Sc-Au-Cu compound Sc<sub>3</sub>Au<sub>2</sub>Cu [P4/mmm]
functional: HSE
theoretical VBM–CBM gap: 0.00 eV

vanadium molybdenum carbide (VMoC) [P3m1], (11-20) slab, 7.4 Å film
functional: r²SCAN
theoretical VBM–CBM gap: 0.00 eV
experiment: bulk VMoC (hexagonal): band gap = 0 eV (a metal, no gap)

Al<sub>4</sub>P<sub>2</sub>BiAs [I-4]
functional: HSE
theoretical VBM–CBM gap: 1.53 eV

PbGe<sub>3</sub>SSe<sub>3</sub> [Cm]
functional: HSE
theoretical VBM–CBM gap: 0.49 eV

IrCo5Al6 [Cmmm], (010) surface, 6.1 Å film
functional: HISS
theoretical VBM–CBM gap: 0.00 eV

Ta-Nb-Cr-Ru compound TaNbCrRu, slab cut parallel to the (110) plane, about 11 Å thick, with Mn for the outermost Cr
functional: r2SCAN-L
theoretical VBM–CBM gap: 0.00 eV

Al<sub>3</sub>N<sub>2</sub>As [Cmc2<sub>1</sub>]
functional: HSE
theoretical VBM–CBM gap: 2.81 eV

VCoSi [P63mc], (11-20) surface, 7.7 Å film
functional: r2SCAN-L
theoretical VBM–CBM gap: 0.00 eV

hafnium tin platinum selenide (HfSn<sub>2</sub>PtSe<sub>8</sub>) [Cm]
functional: rev-vdW-DF2
theoretical VBM–CBM gap: 0.19 eV

calcium iron nickel arsenide (CaFeNiAs<sub>2</sub>) [I-4m2], (100) slab, 6.0 Å film
functional: PBEsol+DMFT
remark: not the ground state
theoretical VBM–CBM gap: 0.00 eV

In-Au compound InAu [Pm-3m]
functional: HSE
theoretical VBM–CBM gap: 0.00 eV
experiment: InAu (phase not stated): band gap = 0 eV (a metal, no gap)

VWMo2Si8 [Cmm2], (010) surface, 3.9 Å film
functional: MGGAC
theoretical VBM–CBM gap: 0.00 eV